Calculated properties

revM11 run on triclinic ordered Ba2SiSe0.5S3.5 (space group P1) finished: calculated band gap = 8.6 eV
HSE06 run on monoclinic Ca2AgAu3Ge2S4Se4 (space group P2) finished: calculated band gap = 2.1 eV
PBEsol run on ErPd2Si2 (space group I4/mmm), (100) surface, 8.2 Å film finished: calculated band gap = 0.0 eV
HSE06 run on Ag2MoBr6 (space group R-3), sheet, 1 layer (remark: doubtful) finished: calculated band gap = 0.5 eV